Compound; Space group; Theory; Result
Na2Re3Se6; C2/c; hybrid DFT (HSE06); calculated VBM–CBM gap 2.02 eV
Cu5Al; P-62m; DFT (r2SCAN); cell volume per atom 11.8 Å³/atom